gas-phase reaction HfCp(NEt2)3 → HfCp(NEt2)2 + NEt2 by PBE0-D3(BJ) → Hf-N bond distance to the departing ligand in the reactant complex 2.058 Å, Σ(Wiberg-Mayer bond orders) to the leaving ligand 0.92, relaxed bond stiffness (inverse compliance) of the bond being cleaved 278 N/m, q<sub>Bader</sub>(leaving ligand) in the reactant -0.62 e, unrelaxed electronic dissociation energy 405 kJ mol⁻¹